HSE06 run on trigonal Th2(CN2)N2 (P-3m1, trigonal), temperature: 300 finished: lattice thermal conductivity along c at 300 K by the Boltzmann equation in HSE06 = 4.88 W/(m K)
r2SCAN run on hexagonal Mg2Ge3O8 (P63mc, hexagonal), temperature: 300 finished: lattice thermal conductivity along c at 300 K by the Boltzmann equation in r2SCAN = 9.42 W/(m K)